DFT results

* single Ru adatom on Cu(111) with Zr in a quarter of its top layer: transition-state theory on PBEsol with r²SCAN+rVV10's prefactor (remark: not checked against measurements; the adatom is metastable, as it's lower once it enters or rearranges the surface; the added element's arrangement is assumed; the prefactor is assumed, and may be tenfold off) per-path rate constant for adatom exchange with a surface atom at 25 °C 7.8 s⁻¹, per-path rate constant for adatom exchange with a surface atom at 100 °C 1500 s⁻¹, per-path rate constant for adatom exchange with a surface atom at 250 °C 640000 s⁻¹, per-path rate constant for adatom exchange with a surface atom at 400 °C 1.8e+07 s⁻¹